DFT (PBEsol) run on B2 CdAg finished: D(E) averaged from about 0.2 eV below to about 0.2 eV above EF = 0.250 states/eV per atom
DFT (LDA) run on ReB2-type ruthenium diboride (P6_3/mmc) finished: D(E) averaged from about 0.2 eV below to about 0.2 eV above EF = 0.354 states/eV per atom
DFT (PBEsol) run on Ni4Al3Sn intermetallic (Im-3m) finished: D(E) averaged from about 0.2 eV below to about 0.2 eV above EF = 0.343 states/eV per atom, Hill shear modulus = 67.45 GPa, Young's modulus E in the Hill approximation = 178.3 GPa, elastic stiffness constant C11 = 212.3 GPa, elastic stiffness constant C12 = 143.9 GPa, elastic stiffness constant C44 = 106.0 GPa
DFT (LDA) run on 1T-niobium disulfide (P-3m1) finished: D(E) averaged from about 0.2 eV below to about 0.2 eV above EF = 0.546 states/eV per atom, avg. Fermi velocity vF = 4.828 10⁵ m/s, Hill shear modulus = 48.84 GPa, Young's modulus E in the Hill approximation = 116.3 GPa, elastic stiffness constant C11 = 186.0 GPa, elastic stiffness constant C12 = 36.74 GPa
DFT (PBE) run on Ti2SeS (Imm2), +1.5% biaxial strain in the (100) plane, other dimensions held (remark: doubtful) finished: D(E) averaged from about 0.2 eV below to about 0.2 eV above EF = 0.216 states/eV per atom
DFT (LDA) run on InGa2AsSb2 (P3m1), +2.25% shear deformation between [0001] and [1-100] finished: D(E) averaged from about 0.2 eV below to about 0.2 eV above EF = 0.077 states/eV per atom, strain energy = 1.197 meV per atom, tangential stress = 0.611 GPa
PW91 run on potassium hexachlorotungstate(IV) (K2WCl6) (Fm-3m) finished: D(E) averaged from about 0.2 eV below to about 0.2 eV above EF = 1.091 states/eV per atom
revPBE run on yttrium cobalt boride YCo3B2 (P6/mmm), +3% biaxial strain in (0001), no Poisson relaxation finished: D(E) averaged from about 0.2 eV below to about 0.2 eV above EF = 0.590 states/eV per atom
DFT (PBEsol) run on MnPTe3, 2D form finished: D(E) averaged from about 0.2 eV below to about 0.2 eV above EF = 0.455 states/eV per atom, spin polarisation near the Fermi level = 51.92 %, maximum local spin moment = 3.840 μB
DFT (PBEsol) run on AgCuAl2 intermetallic (Imm2) finished: D(E) averaged from about 0.2 eV below to about 0.2 eV above EF = 0.256 states/eV per atom, avg. Fermi velocity vF = 8.952 10⁵ m/s, Drude plasma energy ħω_p averaged over directions = 6.589 eV, ρ0λ averaged over transport directions = 12.11 10⁻¹⁶ Ω m²
DFT (PBE) run on Zr2Si3C3Sn2 (R3m) finished: D(E) averaged from about 0.2 eV below to about 0.2 eV above EF = 0.536 states/eV per atom
GFN1-xTB (tight binding) run on CSi7 (P3m1) finished: D(E) averaged from about 0.2 eV below to about 0.2 eV above EF = 0.045 states/eV per atom
DFT (LDA) run on NaCl-type tin arsenide finished: D(E) averaged from about 0.2 eV below to about 0.2 eV above EF = 0.319 states/eV per atom, avg. Fermi velocity vF = 14.85 10⁵ m/s, Drude plasma energy ħω_p averaged over directions = 8.925 eV, ρ0λ averaged over transport directions = 9.234 10⁻¹⁶ Ω m²
rev-vdW-DF2 run on WTiS2Te2 (P3m1) finished: D(E) averaged from about 0.2 eV below to about 0.2 eV above EF = 0.418 states/eV per atom
DFT (r2SCAN) run on iron (Fe) (Im-3m), +1.6% biaxial strain in (001), no Poisson relaxation finished: D(E) averaged from about 0.2 eV below to about 0.2 eV above EF = 0.737 states/eV per atom, avg. Fermi velocity vF = 4.311 10⁵ m/s, spin polarisation near the Fermi level = -49.56 %, maximum local spin moment = 2.569 μB; vs experimental value: unstrained Fe (α, Im-3m): ordered moment = 2.175 μB (for Fe, 300 K, spin moment)
DFT (PBE) run on CsKFe4As4 (Cmmm), -2.25% uniaxial strain along [100], other dimensions held finished: D(E) averaged from about 0.2 eV below to about 0.2 eV above EF = 0.781 states/eV per atom, spin polarisation near the Fermi level = -62.26 %, maximum local spin moment = 0.972 μB, strain energy = 3.397 meV per atom, uniaxial tensile stress (negative in compression) = -2.234 GPa
rSCAN run on Hg3CdS2Te2 (P4/mmm) finished: D(E) averaged from about 0.2 eV below to about 0.2 eV above EF = 0.458 states/eV per atom
DFT (PBE) run on niobium nickel silicide NbNiSi2 (I-4m2), using the NbNiAl2 cell parameters finished: D(E) averaged from about 0.2 eV below to about 0.2 eV above EF = 0.598 states/eV per atom, avg. Fermi velocity vF = 3.391 10⁵ m/s, maximum local spin moment = 0.000 μB
DFT (PBEsol) run on Ni2MnGa intermetallic (Fm-3m) finished: D(E) averaged from about 0.2 eV below to about 0.2 eV above EF = 0.672 states/eV per atom, avg. Fermi velocity vF = 4.247 10⁵ m/s, spin polarisation near the Fermi level = -31.13 %, maximum local spin moment = 3.280 μB; vs experimental value: ordered moment = 3.84 μB (L2_1 austenite, for Mn, neutron diffraction)
WC run on In2TeS (R-3m), 1.5 GPa finished: D(E) averaged from about 0.2 eV below to about 0.2 eV above EF = 0.456 states/eV per atom, avg. Fermi velocity vF = 7.709 10⁵ m/s
DFT (PBE) run on aluminum titanium carbide Al3Ti3C4 (P3m1) finished: D(E) averaged from about 0.2 eV below to about 0.2 eV above EF = 0.524 states/eV per atom
DFT (r2SCAN) run on niobium tungsten telluride NbWTe4 (P-6m2), biaxial ε∥ = -1%, (0001) plane finished: D(E) averaged from about 0.2 eV below to about 0.2 eV above EF = 0.527 states/eV per atom
DFT (PBEsol) run on half-Heusler YbNiSb, biaxial ε∥ = -1.2%, (001) plane finished: D(E) averaged from about 0.2 eV below to about 0.2 eV above EF = 0.993 states/eV per atom, avg. Fermi velocity vF = 3.096 10⁵ m/s, strain energy = 3.695 meV per atom, average in-plane stress (σxx + σyy)/2 (tensile > 0) = -2.437 GPa
DFT (PBE) run on AlTa (P3m1) finished: D(E) averaged from about 0.2 eV below to about 0.2 eV above EF = 0.725 states/eV per atom
DFT (PBE) run on tantalum tungsten carbide TaW4C5 (P-6m2), biaxial ε∥ = +1.5%, (0001) plane finished: D(E) averaged from about 0.2 eV below to about 0.2 eV above EF = 0.262 states/eV per atom
DFT (PBE) run on MnCoPtNi intermetallic (Pmm2), biaxial ε∥ = +1%, (100) plane finished: D(E) averaged from about 0.2 eV below to about 0.2 eV above EF = 0.913 states/eV per atom, avg. Fermi velocity vF = 2.705 10⁵ m/s, spin polarisation near the Fermi level = -26.44 %, maximum local spin moment = 3.200 μB
DFT (PBEsol) run on Nb3W3Zn4 intermetallic (Amm2), biaxial ε∥ = -3.6%, (010) plane finished: D(E) averaged from about 0.2 eV below to about 0.2 eV above EF = 0.427 states/eV per atom
TPSS run on AgInAu2Sn intermetallic (P3m1) finished: D(E) averaged from about 0.2 eV below to about 0.2 eV above EF = 0.348 states/eV per atom
r2SCAN+D3(BJ) run on tin lead germanide SnPb2Ge3 (I-4m2), +1.5% biaxial strain in (001), no Poisson relaxation finished: D(E) averaged from about 0.2 eV below to about 0.2 eV above EF = 0.137 states/eV per atom
LAK run on SiSn (R3m) finished: D(E) averaged from about 0.2 eV below to about 0.2 eV above EF = 0.063 states/eV per atom
r2SCAN+D3(BJ) run on InGaNSb (R3m) finished: D(E) averaged from about 0.2 eV below to about 0.2 eV above EF = 0.154 states/eV per atom
DFT (r2SCAN) run on B3AlN2As2 (P3m1), using the B3AlN2P2 cell parameters finished: D(E) averaged from about 0.2 eV below to about 0.2 eV above EF = 0.016 states/eV per atom